optB88-vdW//r2SCAN+rVV10 predicts that the reaction RuCpEt(CO)2 → Ru(C5H5)Et(CO)* + CO (RuCpEt(CO)2 = dicarbonyl(cyclopentadienyl)(ethyl)ruthenium) on Si(100)-(2×1):H with one H per dimer atom (1.18 nm² surface unit cell) (remark: r2SCAN+rVV10 missed its lab check on barriers; a lower path may exist) has an Ea from the adsorbed state of 2.15 eV and a transition-state energy relative to the separated reactants of 1.47 eV.